{"formula": "InGaAsSb", "sg": "Pmmn", "xc": "HSEsol", "computed band gap [eV]": 0.00}
{"formula": "hafnium germanate", "sg": "C2/m", "xc": "PBEsol", "remark": "doubtful: two programs disagree under PBEsol", "formation energy [eV per atom]": -2.63}